Simulation summary

Rb4OBr2 (space group No. 139), electron transport
functional: r²SCAN + SOC
remark: The undoped crystal's own electrons and holes change the coefficient by 10 μV/K or more up to 10¹⁸ per cm³ at 900 K, and the second set's often at heavier doping and lower temperature too. Those values hang on the gap, and on giving electrons and holes the same relaxation time. r2SCAN usually makes a gap too narrow. HSE06 gives these bands a gap of 1.71 eV
maximum PF/τ at 300 K: 2.6 ×10¹⁰ W/(m K² s)
maximum PF/τ at 600 K: 7.2 ×10¹⁰ W/(m K² s)
maximum PF/τ at 900 K: 13 ×10¹⁰ W/(m K² s)

Y2MoSiO8 (space group No. 82), hole carriers
functional: r²SCAN + SOC
remark: The holes are so heavy that they may hop rather than move in bands, which the calculation assumes
maximum PF/τ at 300 K: 20 ×10¹⁰ W/(m K² s)
maximum PF/τ at 600 K: 20 ×10¹⁰ W/(m K² s)
maximum PF/τ at 900 K: 19 ×10¹⁰ W/(m K² s)

Na3Ga(HPO4)(PO4)(OH) (space group No. 12), hole carriers
functional: HSE06 + SOC
remark: The holes are so heavy that they may hop rather than move in bands, which the calculation assumes
maximum PF/τ at 300 K: 1.4 ×10¹⁰ W/(m K² s)
maximum PF/τ at 600 K: 1.2 ×10¹⁰ W/(m K² s)
maximum PF/τ at 900 K: 1.6 ×10¹⁰ W/(m K² s)

AgInGa4Te8 (space group No. 5), electron transport
functional: r²SCAN + SOC
remark: The undoped crystal's own electrons and holes change the coefficient by 10 μV/K or more up to 10¹⁸ per cm³ at 600 K and up to 10¹⁹ at 900 K, and the second set's often at heavier doping and lower temperature too. Those values hang on the gap, and on giving electrons and holes the same relaxation time. r2SCAN usually makes a gap too narrow. HSE06 gives these bands a gap of 0.75 eV
maximum PF/τ at 300 K: 3.4 ×10¹⁰ W/(m K² s)
maximum PF/τ at 600 K: 9.7 ×10¹⁰ W/(m K² s)
maximum PF/τ at 900 K: 17 ×10¹⁰ W/(m K² s)

Ta2W2O11 (space group R-3m), holes
functional: HSE06 + SOC
maximum PF/τ at 300 K: 30 ×10¹⁰ W/(m K² s)
maximum PF/τ at 600 K: 35 ×10¹⁰ W/(m K² s)
maximum PF/τ at 900 K: 36 ×10¹⁰ W/(m K² s)

NbIrSn (space group No. 216), electron transport
functional: r²SCAN + SOC
remark: The undoped crystal's own electrons and holes change the coefficient by 10 μV/K or more up to 10¹⁸ per cm³ at 900 K, and the second set's often at heavier doping and lower temperature too. Those values hang on the gap, and on giving electrons and holes the same relaxation time. HSE06 gives these bands a gap of 1.24 eV
maximum S²σ/τ at 900 K for abs(S) ≥ 100 μV/K: 41 ×10¹⁰ W/(m K² s)

CaSn4Se5 (space group No. 71), hole carriers
functional: r²SCAN + SOC
remark: The undoped crystal's own electrons and holes change the coefficient by 10 μV/K or more up to 10¹⁸ per cm³ at 300 K, up to 10¹⁹ at 600 K and up to 10¹⁹ at 900 K, and the second set's often at heavier doping and lower temperature too. Those values hang on the gap, and on giving electrons and holes the same relaxation time. r2SCAN usually makes a gap too narrow. HSE06 gives these bands a gap of 0.23 eV
maximum S²σ/τ at 300 K for abs(S) ≥ 100 μV/K: 2.7 ×10¹⁰ W/(m K² s)
maximum S²σ/τ at 600 K for abs(S) ≥ 100 μV/K: 17 ×10¹⁰ W/(m K² s)

Sb8Se3S9 (space group No. 2), hole carriers
functional: r²SCAN + SOC
remark: The undoped crystal's own electrons and holes change the coefficient by 10 μV/K or more up to 10¹⁸ per cm³ at 900 K, and the second set's often at heavier doping and lower temperature too. Those values hang on the gap, and on giving electrons and holes the same relaxation time. r2SCAN usually makes a gap too narrow. In the DFT code and without spin-orbit coupling, HSE06 gives these bands a gap of 1.68 eV
maximum PF/τ at 300 K: 7.7 ×10¹⁰ W/(m K² s)
maximum PF/τ at 600 K: 15 ×10¹⁰ W/(m K² s)
maximum PF/τ at 900 K: 19 ×10¹⁰ W/(m K² s)

rocksalt ScP (space group No. 225), hole carriers
functional: HSE06 + SOC
maximum PF/τ at 300 K: 0.038 ×10¹⁰ W/(m K² s)
maximum PF/τ at 600 K: 0.21 ×10¹⁰ W/(m K² s)
maximum PF/τ at 900 K: 0.53 ×10¹⁰ W/(m K² s)

Ba2Sc2O5 (space group No. 55), electron transport
functional: HSE06 + SOC
maximum PF/τ at 300 K: 5.6 ×10¹⁰ W/(m K² s)
maximum PF/τ at 600 K: 16 ×10¹⁰ W/(m K² s)
maximum PF/τ at 900 K: 25 ×10¹⁰ W/(m K² s)

RhSeF (space group P3m1), holes
functional: HSE06 + SOC
maximum PF/τ at 300 K: 4.3 ×10¹⁰ W/(m K² s)
maximum PF/τ at 600 K: 11 ×10¹⁰ W/(m K² s)
maximum PF/τ at 900 K: 20 ×10¹⁰ W/(m K² s)

Ba2Nb6O15(TeO3)2 (space group C2/m), electrons
functional: HSE06 + SOC
maximum PF/τ at 300 K: 23 ×10¹⁰ W/(m K² s)
maximum PF/τ at 600 K: 44 ×10¹⁰ W/(m K² s)
maximum PF/τ at 900 K: 58 ×10¹⁰ W/(m K² s)

NbOBr3 (space group P-421m), electrons
functional: r²SCAN + SOC
remark: The electrons are so heavy that they may hop rather than move in bands, which the calculation assumes
maximum PF/τ at 300 K: 5.2 ×10¹⁰ W/(m K² s)
maximum PF/τ at 600 K: 7.8 ×10¹⁰ W/(m K² s)
maximum PF/τ at 900 K: 10 ×10¹⁰ W/(m K² s)

SrGe2O5 (space group No. 15), hole carriers
functional: HSE06 + SOC
maximum PF/τ at 300 K: 15 ×10¹⁰ W/(m K² s)
maximum PF/τ at 600 K: 22 ×10¹⁰ W/(m K² s)
maximum PF/τ at 900 K: 24 ×10¹⁰ W/(m K² s)

chalcopyrite AgAlTe2, hole carriers
functional: r²SCAN + SOC
maximum PF/τ at 300 K: 6.7 ×10¹⁰ W/(m K² s)
maximum PF/τ at 600 K: 21 ×10¹⁰ W/(m K² s)
maximum PF/τ at 900 K: 34 ×10¹⁰ W/(m K² s)

CdZnSe2 (space group No. 8), hole carriers
functional: HSE06 + SOC
maximum PF/τ at 300 K: 6.6 ×10¹⁰ W/(m K² s)
maximum PF/τ at 600 K: 22 ×10¹⁰ W/(m K² s)
maximum PF/τ at 900 K: 42 ×10¹⁰ W/(m K² s)

HfTi2Pt4Sb4 (space group No. 121), hole carriers
functional: HSE06 + SOC
maximum PF/τ at 300 K: 16 ×10¹⁰ W/(m K² s)
maximum PF/τ at 600 K: 41 ×10¹⁰ W/(m K² s)
maximum PF/τ at 900 K: 56 ×10¹⁰ W/(m K² s)

Rb3ScCl6 (space group No. 225), electron transport
functional: HSE06 + SOC
maximum PF/τ at 300 K: 20 ×10¹⁰ W/(m K² s)
maximum PF/τ at 600 K: 22 ×10¹⁰ W/(m K² s)
maximum PF/τ at 900 K: 20 ×10¹⁰ W/(m K² s)

SrBiO2Cl (space group No. 63), hole carriers
functional: HSE06 + SOC
maximum PF/τ at 300 K: 13 ×10¹⁰ W/(m K² s)
maximum PF/τ at 600 K: 22 ×10¹⁰ W/(m K² s)
maximum PF/τ at 900 K: 29 ×10¹⁰ W/(m K² s)

BaGe2S5 (space group No. 227), hole carriers
functional: HSE06 + SOC
maximum PF/τ at 300 K: 16 ×10¹⁰ W/(m K² s)
maximum PF/τ at 600 K: 28 ×10¹⁰ W/(m K² s)
maximum PF/τ at 900 K: 36 ×10¹⁰ W/(m K² s)

Ba2HfSe2S2 (space group I4/mmm), holes
functional: r²SCAN + SOC
remark: The undoped crystal's own electrons and holes change the coefficient by 10 μV/K or more up to 10¹⁹ per cm³ at 900 K, and the second set's often at heavier doping and lower temperature too. Those values hang on the gap, and on giving electrons and holes the same relaxation time. r2SCAN usually makes a gap too narrow. HSE06 gives these bands a gap of 1.27 eV
maximum PF/τ at 300 K: 15 ×10¹⁰ W/(m K² s)
maximum PF/τ at 600 K: 32 ×10¹⁰ W/(m K² s)
maximum PF/τ at 900 K: 42 ×10¹⁰ W/(m K² s)

Ba3Sc2O5S (space group No. 123), hole carriers
functional: r²SCAN + SOC
maximum PF/τ at 300 K: 8.0 ×10¹⁰ W/(m K² s)
maximum PF/τ at 600 K: 21 ×10¹⁰ W/(m K² s)
maximum PF/τ at 900 K: 30 ×10¹⁰ W/(m K² s)

H5As3O10 (space group No. 2), electron transport
functional: HSE06 + SOC
maximum PF/τ at 300 K: 3.0 ×10¹⁰ W/(m K² s)
maximum PF/τ at 600 K: 8.2 ×10¹⁰ W/(m K² s)
maximum PF/τ at 900 K: 14 ×10¹⁰ W/(m K² s)

wurtzite BeSe (space group No. 186), hole carriers
functional: HSE06 + SOC
maximum PF/τ at 300 K: 5.0 ×10¹⁰ W/(m K² s)
maximum PF/τ at 600 K: 16 ×10¹⁰ W/(m K² s)
maximum PF/τ at 900 K: 31 ×10¹⁰ W/(m K² s)

MgZnSnF6 (space group P312), electrons
functional: HSE06 + SOC
maximum PF/τ at 300 K: 8.9 ×10¹⁰ W/(m K² s)
maximum PF/τ at 600 K: 25 ×10¹⁰ W/(m K² s)
maximum PF/τ at 900 K: 40 ×10¹⁰ W/(m K² s)

Bi2(SeO3)3 (space group No. 14), hole carriers
functional: r²SCAN + SOC
remark: The holes are so heavy that they may hop rather than move in bands, which the calculation assumes
maximum PF/τ at 300 K: 3.0 ×10¹⁰ W/(m K² s)
maximum PF/τ at 600 K: 3.4 ×10¹⁰ W/(m K² s)
maximum PF/τ at 900 K: 4.3 ×10¹⁰ W/(m K² s)

LiPrGe (space group No. 189), electron transport
functional: r²SCAN + SOC
remark: The undoped crystal's own electrons and holes change the coefficient by 10 μV/K or more up to 10¹⁹ per cm³ at 300 K, up to 10²⁰ at 600 K and up to 10²⁰ at 900 K, and the second set's often at heavier doping and lower temperature too. Those values hang on the overlap, and on giving electrons and holes the same relaxation time. r2SCAN can close a real gap. In the DFT code and without spin-orbit coupling, HSE06 gives these bands no gap
maximum PF/τ at 300 K: 6.1 ×10¹⁰ W/(m K² s)
maximum PF/τ at 600 K: 11 ×10¹⁰ W/(m K² s)
maximum PF/τ at 900 K: 13 ×10¹⁰ W/(m K² s)

CoSbP (space group No. 14), hole carriers
functional: HSE06 + SOC
maximum S²σ/τ at 300 K for abs(S) ≥ 100 μV/K: 7.4 ×10¹⁰ W/(m K² s)
maximum S²σ/τ at 600 K for abs(S) ≥ 100 μV/K: 27 ×10¹⁰ W/(m K² s)

SrPtGe (space group No. 198), hole carriers
functional: HSE06 + SOC
maximum PF/τ at 300 K: 0.89 ×10¹⁰ W/(m K² s)
maximum PF/τ at 600 K: 3.3 ×10¹⁰ W/(m K² s)
maximum PF/τ at 900 K: 6.7 ×10¹⁰ W/(m K² s)

keutschite (AgCu2AsS4), hole carriers
functional: HSE06 + SOC
maximum PF/τ at 300 K: 15 ×10¹⁰ W/(m K² s)
maximum PF/τ at 600 K: 44 ×10¹⁰ W/(m K² s)
maximum PF/τ at 900 K: 68 ×10¹⁰ W/(m K² s)

HfS2 (space group No. 11), hole carriers
functional: HSE06 + SOC
maximum S²σ/τ at 300 K for abs(S) ≥ 100 μV/K: 8.5 ×10¹⁰ W/(m K² s)

Ba3Si6O12N2 (space group P-3), holes
functional: r²SCAN + SOC
maximum PF/τ at 300 K: 11 ×10¹⁰ W/(m K² s)
maximum PF/τ at 600 K: 15 ×10¹⁰ W/(m K² s)
maximum PF/τ at 900 K: 13 ×10¹⁰ W/(m K² s)